Computed values

Within DFT-r2SCAN, the oxygen vacancy with an added fluorine atom near the interface of SiO2 deposited on the polar faces of GaN (a-SiO2/GaN(000-1) N-face, interface 2, 1.4 Å into the a-SiO2) (remark: one site in one model; not checked against measurements) is found to have an EB for F relative to F_i 4.2 Å into a-SiO2 (EF at GaN CBM, EB > 0 bound) of 0.76 eV.